First-principles data

AgNb₆Pt (space group Pm3̄) by PBEsol => density of states within about 0.2 eV of the Fermi level 1.175 states/eV per atom, shear modulus (Hill average) 83.07 GPa, Young's modulus (Hill average) 219.3 GPa, elastic constant C11 382.1 GPa, elastic constant C12 113.6 GPa, elastic constant C44 59.61 GPa
CSiVW (space group Pmm2) by MS0 => density of states within about 0.2 eV of the Fermi level 0.487 states/eV per atom, mean Fermi velocity 3.036 10⁵ m/s
NiPdSnTi (space group F4̄3m) by r2SCAN => density of states within about 0.2 eV of the Fermi level 0.602 states/eV per atom, mean Fermi velocity 3.469 10⁵ m/s
Ag₂MoRu₄W (space group Amm2) by MS-PBEl => density of states within about 0.2 eV of the Fermi level 0.937 states/eV per atom
Al₃Ge₂PdZr₃ (space group P6̄2m) by mBEEF => density of states within about 0.2 eV of the Fermi level 0.640 states/eV per atom
CuInPd₂ (space group Fm3̄m) by WC => density of states within about 0.2 eV of the Fermi level 0.413 states/eV per atom, mean Fermi velocity 7.926 10⁵ m/s
At₄HgIn (space group I4̄) by LDA => density of states within about 0.2 eV of the Fermi level 0.388 states/eV per atom
CaBa3 (space group Fm-3m) by r2SCAN => density of states within about 0.2 eV of the Fermi level 1.589 states/eV per atom, mean Fermi velocity 2.068 10⁵ m/s, shear modulus (Hill average) 6.00 GPa, Young's modulus (Hill average) 14.88 GPa, elastic constant C11 13.02 GPa, elastic constant C12 7.79 GPa
Mn₅Si (space group R32) by WC => density of states within about 0.2 eV of the Fermi level 1.418 states/eV per atom, spin polarisation near the Fermi level 18.30 %, largest spin moment on one atom 0.462 μB
InPd₂Ta (space group P4/mmm) by OFR2 => density of states within about 0.2 eV of the Fermi level 0.651 states/eV per atom, mean Fermi velocity 4.929 10⁵ m/s
CoGa₂Rh₃ (space group P2/m) by PBEsol (remark: doubtful: it relaxed to a cell whose proportions differ from the given one's by over 8%) => density of states within about 0.2 eV of the Fermi level 1.022 states/eV per atom, spin polarisation near the Fermi level -72.60 %, shear modulus (Hill average) 63.30 GPa, Young's modulus (Hill average) 173.4 GPa, largest spin moment on one atom 1.940 μB, Poisson's ratio (Hill average) 0.370
lanthanum diarsenide (LaAs₂) (space group P2₁/m) by AM05 (remark: doubtful) => density of states within about 0.2 eV of the Fermi level 0.423 states/eV per atom
SnCSi (space group P3m1) by optB88-vdW => density of states within about 0.2 eV of the Fermi level 0.369 states/eV per atom
MgZrCu (space group P4/nmm) by PBEsol => density of states within about 0.2 eV of the Fermi level 0.458 states/eV per atom, shear modulus (Hill average) 42.28 GPa, Young's modulus (Hill average) 106.1 GPa, elastic constant C11 116.0 GPa, elastic constant C12 52.10 GPa, elastic constant C13 52.27 GPa
WSeTe (space group C2/m), -3% biaxial strain in the (100) plane by rVV10 => density of states within about 0.2 eV of the Fermi level 0.296 states/eV per atom, energy relative to the unstrained cell 24.98 meV/atom, mean in-plane stress, positive in tension -5.446 GPa
C₃MoTaW (space group P6̄) by PBEsol => density of states within about 0.2 eV of the Fermi level 0.388 states/eV per atom, shear modulus (Hill average) 228.6 GPa, Young's modulus (Hill average) 566.3 GPa, elastic constant C11 622.7 GPa, elastic constant C12 225.8 GPa, elastic constant C13 173.8 GPa